Calculated properties

Calculations on SnSiO4 (Cmmm) (biaxially strained by +1.6% in the (001) plane) with r²SCAN+D3(BJ) yield an average volume per atom of 10 Å³/atom.
With PET-OMat-S (machine-learned potential), we obtain for BaSrCr2O6 (Fm-3m) (+3% equibiaxial strain in (001), other strain components zero) an elastic strain energy of 18.93 meV atom⁻¹ and a direction-averaged in-plane stress σ_ip (positive for tension) of 7.612 GPa.
With HSE06, we obtain for Nb2O5 (Pbam) (+0.5% uniaxial strain along [010]) a calculated direct gap E_g,dir of 4.052 eV. In the lab, unstrained Nb2O5 (orthorhombic, Pbam) shows a band gap of 3.5 eV.
With PBE, we obtain for In3Ga3WO12 (R3) a formation energy from the elements of -1.7 eV/atom.